First-principles data

compound  space group  method  result
monoclinic Ta4BSe5  C2/m  r²SCAN  volume 19.6 Å³ per atom
orthorhombic Ta5Rh  Cmmm  r²SCAN  absorption of a small sphere in water (400 to 700 nm) 13 μm²/μm³; absorption of a small sphere in water (700 to 1350 nm) 3.4 μm²/μm³